{"compound": "pair of neutral Hg and Tl atoms in vacuum", "system": "lowest-lying state found, unrestricted orbitals", "method": "scalar-relativistic Hartree-Fock", "remark": "unlike r2SCAN's", "number of unpaired electrons (nα − nβ) at r = 1.6 Å": 3}
{"compound": "α-quartz SiO2", "space_group": "P3221", "system": "F on O's site next to interstitial H, charge 0", "method": "DFT (r2SCAN)", "remark": "such values missed their lab check; the frozen core may make Si's shifts 10 to 20% too large", "Si 2p initial-state CLS (binding-energy scale, perfect-crystal reference) of one atom at a distance of 0.7 Å from the defect centre [eV]": -0.81, "Si 2p initial-state CLS (binding-energy scale, perfect-crystal reference) of one atom at a distance of 3.0 Å from the defect centre [eV]": -0.19, "Si 2p initial-state CLS (binding-energy scale, perfect-crystal reference) of one atom at a distance of 3.2 Å from the defect centre [eV]": -0.14, "Si 2p initial-state CLS (binding-energy scale, perfect-crystal reference) of one atom at a distance of 3.4 Å from the defect centre [eV]": 0.18, "Si 2p initial-state CLS (binding-energy scale, perfect-crystal reference) of one atom at a distance of 4.3 Å from the defect centre [eV]": -0.01, "Si 2p initial-state CLS (binding-energy scale, perfect-crystal reference) of one atom at a distance of 4.6 Å from the defect centre [eV]": 0.06}